First-principles data

| formula | space group | system | method | remark | result |
|---|---|---|---|---|---|
| isolated neutral Li–Zn atom pair | - | state: lowest found, energy reference: free atoms | scalar-relativistic MP2 | not checked against measurements | interatomic potential at 0.7 Å 72.61 eV; interatomic potential at 0.8 Å 44.78 eV; interatomic potential at 0.9 Å 28.80 eV; interatomic potential at 1 Å 19.41 eV; interatomic potential at 1.1 Å 13.64 eV; interatomic potential at 1.2 Å 9.877 eV |
| COOH adsorbed on Ir(111) already carrying 11.6 F adatoms per square nanometre | - | supercell area of 1.03 nm² | RPBE//rev-vdW-DF2 | the same calculation in rev-vdW-DF2 missed its lab check on clean surfaces | energy of formation from H2O(g), CH4(g) and H2(g) 1.59 eV; change in adsorbate binding energy from the clean surface (positive = weakened, negative = strengthened) -0.31 eV |
| gaseous La(NH2)2 | - | name: diamidolanthanum | binary-encounter-Bethe (BEB) theory on Hartree-Fock orbitals with an ωB97M-V threshold | not checked against measurements; Hartree-Fock's electronic state may differ from DFT's | total ionization cross section at an incident electron energy of 8 eV 2.41 Å²; total ionization cross section at an incident electron energy of 10 eV 3.39 Å²; total ionization cross section at an incident electron energy of 12 eV 4.48 Å²; total ionization cross section at an incident electron energy of 15 eV 5.97 Å²; total ionization cross section at an incident electron energy of 20 eV 8.02 Å²; total ionization cross section at an incident electron energy of 30 eV 10.3 Å² |
| Si-terminated IrSi(011) slab (axes b < a < c) carrying adsorbed Ir(CH2CHCH2) | - | - | rev-vdW-DF2 | this method missed its lab check | formation energy E_f with respect to solid iridium and gaseous CH4 and H2 2.35 eV |
| N at the symmetric [1-210] tilt grain boundary with (10-12) boundary plane in hcp Ru | - | 1 solute atom per 0.69 nm² | DFT-PBEsol | only its sign in r2SCAN was checked against measurements | Rice-Wang ΔW_sep per solute, no solute migration to a better surface site after cleavage (< 0 embrittling) -1.27 eV |
| methyl-functionalized amorphous SiO2 (model of SiOCH) with 2.8 Si-CH3/nm² and 1.4 OH/nm² | - | reaction O-H* + CoCp(CO)2 → O-Co(CO)2* + CpH (CoCp(CO)2 = dicarbonyl(cyclopentadienyl)cobalt) at a full inhibitor layer of bis(dimethylamino)dimethylsilane (bound by SiMe2(NMe2)2 + H* → SiC4H12N* + C2H7N; 0.7 per nm²), 1.45 nm² surface unit cell, gas-phase pressure of 10 Pa | transition-state theory on HSE06-D3(BJ)//r²SCAN+rVV10 | not checked against measurements; one patch of a glass that a learned potential made; the slab may have a lower form; with estimated vibrations | log10(k/s⁻¹) from the adsorbed state at 250 °C -7.1 |
| heavily aluminum-doped GaAs (F-43m, 1.4×10²¹ dopant atoms/cm³ on 6.25% of the gallium sites) | - | periodically doped with neutral impurities, r2SCAN cell parameters from before doping, excluding SOC | HSE06 on r²SCAN geometries | not checked against measurements | CB velocity ratio (doped/undoped, corrected for zone folding, at the EF expected for 1 e⁻ per dopant) 0.99; conduction-band spectral weight after unfolding, at the energy one electron per impurity atom would reach 98 %; Al character of the conduction band at the Fermi level corresponding to one electron per dopant 2.0 %; replaced-atom character of the undoped conduction band at the energy corresponding to a filling of one electron per dopant 3.9 % |
| bare Co(0001) | - | reaction Ru(tmm)(CO)3 → C7H5O3Ru* + H* (by C-H scission; Ru(tmm)(CO)3 = tricarbonyl(trimethylenemethane)ruthenium) at a full inhibitor layer of (dimethylamino)trimethylsilane (bound by SiMe3(NMe2) → SiC5H14N* + ½ H2; 2.0 per nm²), 1.47 nm² cell | rev-vdW-DF2//r²SCAN+rVV10 | not checked against measurements; the inhibitors move aside, over an unknown barrier | reaction energy from the separated reactants to the adsorbed products -1.74 eV |
| amorphous InGaO_x (In/Ga = 3/1) | - | In atom (bonded to 6 O; 3.71 Å from the defect) at an O vacancy holding one H (charge -1; as H on metal; the missing O was bonded to 2 In and 2 Ga; nearest metals Ga at 2.0 Å, In at 2.2 Å, In at 2.4 Å, Ga at 2.5 Å and Ga at 3.3 Å) | HSE06 on r²SCAN geometries | such values missed their lab check, which had only other elements; a learned potential made the glass; it may ionize in a larger cell; metals trap two of the electrons, and in HSE06 such forms are almost never as stable as charge +1; includes a lasting rearrangement of the glass | ¹¹⁵In nuclear quadrupole coupling constant (C_Q) 181 MHz |
| otherwise H-covered 4H-SiC(000-1) with bilayer steps | - | reaction C2H2(g) → C2H2* (addition to dangling bonds; one C atom bonds to the bare site) at a bare Si atom at a step's edge, a neighbouring Si bears H, 2.62 nm² cell | transition-state theory on ωB97M-V//r²SCAN+rVV10 with a CCSD(T) cluster correction | r2SCAN+rVV10 missed its lab check on barriers; a lower path may exist | lg(r/s⁻¹) per free surface site, gas → TS, 1 Torr, 1100 °C 4.1; lg(r/s⁻¹) per free surface site, gas → TS, 1 Torr, 1350 °C 4.2; lg(r/s⁻¹) per free surface site, gas → TS, 1 Torr, 1600 °C 4.2 |
| interstitial B at the (101) twin boundary of C54-TiSi2 | - | 2.49 solute atoms per nm², with a the shortest axis and c the longest | DFT-r2SCAN | the solute's site lies off the boundary plane | minimum B-Si internuclear distance 2.00 Å; minimum B-Ti internuclear distance 2.47 Å; net Bader charge of the B solute atom -2.39 e; extra boundary-normal displacement of the grains compared with the clean boundary (positive = expansion) 0.12 Å |
| the aqueous cleavage of the Si-Cl bond of Si(OSiH3)2(OH)-Cl (a cluster model of SiO2 with leftover Cl) by F⁻ | - | 3 further explicit waters, etchant at 1 mol/L, associative path | B3LYP-D4/C-PCM | this method missed its lab check | Gibbs free energy at 25 °C of the upper point relative to the lower point (points taken from the ωB97M-V barrier) 46.1 kJ/mol |
| zinc-blende GaAs | F-43m | interstitial Fe, neutral, 2 unpaired electrons, 1e20 defects/cm³ | r²SCAN + T-matrix and Boltzmann transport | this method missed its lab check; leaves out scattering by the defect's spin or reorientation | lattice thermal conductivity κL at 200 K 38.6 W/mK; lattice thermal conductivity κL at 400 K 21.5 W/mK; lattice thermal conductivity κL at 600 K 14.8 W/mK |
| V_O defect in amorphous In-Ga-Zn oxide, In/Ga/Zn = 4/1/1 | - | model 1 (174 atoms/cell) | DFT-HSE06 | a learned potential made the glass; not checked against measurements; the RPA puts such levels lower in energy; corrected for the glass's own relaxation | EC − ε(+2/0) with each charge state at its lowest-energy site -0.62 eV |
| silicon dangling bond back-bonded to three silicon atoms near the interface of HfO2 with Si(001) | - | 0.6 Å into the Si from interface 1, the upper (001) face of Si against HfO2, total charge 0, reaction: among the atoms of Si• + HF, a step that breaks Si-Si, Hf-F and O-H and forms Si-F, Si-H and O-Hf | DFT-r2SCAN | one path at one site in one model; a more direct path may be much lower; an end point may not be fully relaxed; more than one step, with one saddle converged; not checked against measurements | saddle-point energy relative to the neutral dangling bond and HF at infinite separation 0.44 eV |
| surface obtained by adsorbing 12.0 HF per nm² on bare a-InGaZnO4 | - | 1.16 nm² supercell | r²SCAN+rVV10 | a rebuilt layer, which a real surface needn't reach; from a provisional projection; one patch of a glass that a learned potential made | average ICOHP of the F-Ga bonds for added F coordinated to 1 Ga -6.18 eV; mean ICOBI per F–Ga bond, added F with 1 Ga neighbors 0.55 |
| molybdenum | Im-3m | step running along [0-11] that results from misorientation towards (100) on the (211) surface, average over 8-fold coordinated Mo atoms (neighbors within 3.25 Å) on the stepped (12 5 5) surface with 15.3 Å wide terraces and unreconstructed single-layer steps | DFT-PBEsol | - | z − z_bulk (z along the outward normal of the vicinal surface) -0.17 Å; mean bond-length relaxation (d − d_bulk)/d_bulk -2.9 %; occupied d-band center relative to the Fermi level -2.21 eV |
| surface reaction cyclo[C(CH2CH3)(SiH)CHCHCHCH]* → cyclo[C(CH2CH3)(Si)CHCHCHCH]* + H* on a δ-Ni2Si(100) surface terminated by Ni (axes chosen so that b < a < c) | - | - | harmonic transition-state theory on RPBE//rev-vdW-DF2 | - | log10(k1/s⁻¹), forward step, T = 200 °C 13.0; log10(k1/s⁻¹), forward step, T = 300 °C 13.1; log10(k1/s⁻¹), forward step, T = 400 °C 13.1; log10 of the backward rate constant in site⁻¹ s⁻¹ at 300 °C and unit coverages 11.0 |
| aqueous conversion of [Ni(C4H4O6)(H2O)5] (octahedral, triplet, ligand bound by 1 carboxyl O, protonated at alcohol O ×2) to [Ni(C4H4O6)(H2O)4] (octahedral, triplet, ligand bound by 2 carboxyl O, protonated at alcohol O ×2) | - | balanced by liquid water; ligand, in any protonation state: L-tartrate | PBE0-D3(BJ)/SMD//B3LYP-D4 with no outer waters | not checked against measurements | ΔG°(25 °C) 9.6 kJ/mol |
| an isolated pair of neutral C and Cr atoms | - | lowest electronic state found, relative to the separate atoms | scalar-relativistic ωB97M-V | not checked against measurements | interatomic potential at 1.4 Å -2.011 eV |
| the gas-phase reaction InMe2(NHMe) → InHMe2 + HN=CH2 | - | - | PBE0-D3(BJ) | not checked against measurements | ΔH‡ (298 K), one step 138.0 kJ/mol; ΔS^‡ for one step at 298 K, 1 bar -16 J/(mol K) |
| In-Ga-Zn oxide (amorphous, 2:1:2 metal atomic ratio) | - | O atom (neighbours Ga at 1.84 Å (which has 3 O), In at 2.17 Å (6 O), Zn at 2.19 Å (5 O), In at 2.34 Å (6 O); 3.02 Å from the defect) at an O vacancy (charge +1; the missing O was bonded to 2 Ga and 1 Zn; nearest metals Ga at 1.7 Å, Zn at 2.0 Å, Ga at 2.3 Å, Zn at 3.0 Å and In at 3.1 Å) | LAK on r²SCAN geometries | not checked against measurements; a learned potential made the glass; it may ionize in a larger cell; this form is never the stable one in HSE06 | one-third of the trace of the ¹⁷O hyperfine tensor -53.5 MHz; principal ¹⁷O HFCC (smallest in magnitude) -42.7 MHz; ¹⁷O hyperfine coupling Ayy (intermediate-magnitude principal value) -42.9 MHz; largest-magnitude principal component of the oxygen-17 hyperfine interaction -74.9 MHz |
| MoC | P-6m2 | Al on C's site, rich limits set by the pure elements or spontaneous vacancies, ignoring other compounds | RPBE on r²SCAN geometries | not checked against measurements | defect formation energy of dissolved Al, Mo-rich chemical potentials, bulk Al reference 4.82 eV; defect formation energy of dissolved Al, C-rich chemical potentials, bulk Al reference 5.19 eV |
| clean (111) surface of copper | - | reaction RuO4 → RuO3* + O* at a full inhibitor layer of methanesulfonic acid (bound by MeSO3H → CH3SO3* + ½ H2; 5.4 per nm²), less one molecule per cell,, 1.48 nm² surface unit cell, gas-phase pressure of 10 Pa | transition-state theory on optB88-vdW//r²SCAN+rVV10 | not checked against measurements; the inhibitors move aside, over an unknown barrier; the product can fall back, so it assumes a further step that takes 1 s; the reference layer relaxed to a lower form; with estimated vibrations | log10 of net reaction events per site per second at 150 °C, disregarding competing reactions -11.9; log10 of net reaction events per site per second at 250 °C, disregarding competing reactions -9.5; log10 of net reaction events per site per second at 350 °C, disregarding competing reactions -9.1 |
| dissociation of adsorbed SiCl3 into adsorbed SiCl2 and Cl on W(110) | - | - | harmonic transition-state theory on r²SCAN+rVV10//rev-vdW-DF2 | the same calculation in rev-vdW-DF2 missed its lab check on barriers | log10(k1/s⁻¹), forward step, T = 200 °C 11.8; log10(k1/s⁻¹), forward step, T = 300 °C 11.9; log10(k1/s⁻¹), forward step, T = 400 °C 12.0; log10 of the backward rate constant in site⁻¹ s⁻¹ at 300 °C and unit coverages 3.5 |
| ZnO in the P63mc structure containing 8.8×10²⁰ antimony impurities per cubic centimeter on 2.08% of the zinc lattice positions | - | ordered doping, neutral 3m-symmetry centers, lattice parameters constrained to undoped r2SCAN values, excluding spin-orbit coupling | TASK on r²SCAN geometries | the same calculation in HSE06 missed its lab check; another form is close in energy, and other methods may prefer it | optical effective mass along the c axis (undoped host, rigid bands, same electron concentration) 0.420 m_0; m_opt,⊥c (undoped host, RBA, matched electron concentration) 0.439 m_0 |
| pristine platinum (111) surface | - | one impact of a neutral 14.3 eV Xe atom, polar angle of incidence 45°, impact parameters of 1.69 Å and 0.41 Å with respect to two first-layer Pt atoms, surface temperature 0 K, depth counted downward from the top host atom | r²SCAN molecular dynamics | one trajectory, not a mean | E_kin,slab(t = 284.4 fs) 2.29 eV |
| an isolated pair of neutral Br and Mo atoms | - | lowest electronic state found, relative to the separate atoms | scalar-relativistic r²SCAN | not checked against measurements | interatomic potential at 1.3 Å 50.28 eV; interatomic potential at 1.4 Å 32.37 eV; interatomic potential at 1.5 Å 20.51 eV; interatomic potential at 1.6 Å 12.25 eV; interatomic potential at 1.8 Å 2.872 eV; interatomic potential at 2 Å -1.291 eV |
| 2H-molybdenum disulphide | P6_3/mmc | N–N defect pair (N_S–N_S), 2H polytype, at the measured lattice, charge 0, atom: Mo with 2 N at 2.03 Å and 4 S at 2.38 Å, 2.0 Å from the defect | PBEsol ΔSCF on r²SCAN geometries | such values missed their lab check, which had only other elements | ΔEB(Mo 3d) relative to the perfect crystal 0.13 eV |
| w-AlN:La with La at 25% of cation sites, located in every other (0001) cation plane | - | no external stress, supercell composition Al36La12N48 | r²SCAN+rVV10 | this method missed its lab check | ordinary component of the high-frequency dielectric tensor, E ⊥ c 5.85; ε∞,∥ 5.43 |
| aqueous cleavage of the Si-Si bond of SiH(OSiH3)(SiH3)-SiH3 (a cluster model of silicon's native oxide) by F⁻ | - | associative pathway, 3 additional explicit waters, etchant concentration 1 mol/L | DLPNO-CCSD(T)/CBS//B3LYP-D4 plus ωB97M-V/SMD solvation | this method missed its lab check; the change with temperature is unreliable; B3LYP-D4 and ωB97M-V disagree, so the saddle may be misplaced | lg(k/s⁻¹) per bond from Eyring theory at 80 °C and c(etchant) = 1 mol/L -0.7 |
| reaction of F⁻ with the Ge(GeH3)(OH)2–H cluster model of Ge that breaks the Ge–H bond in water | - | associative pathway, 3 additional explicit waters, etchant concentration 1 mol/L | ωB97M-V/SMD//B3LYP-D4 | this method missed its lab check | Eel(reactant complex) − Eel(separated reactants) -48.8 kJ/mol; electronic energy change from the separated reactants to the first transition state (forming the Ge-F bond) -21.3 kJ/mol; relative electronic energy of the first intermediate (adduct, separated reactants = 0) -30.8 kJ/mol; electronic energy of the germanium–hydrogen bond cleavage transition state (TS2) referenced to the infinitely separated reactants 75.3 kJ/mol; INT2 electronic energy relative to infinitely separated reactants (bond broken, new substituent on the central atom) 69.7 kJ/mol; ΔE‡ of TS3 for 2 H transfers, measured from the separated reactants 92.0 kJ/mol |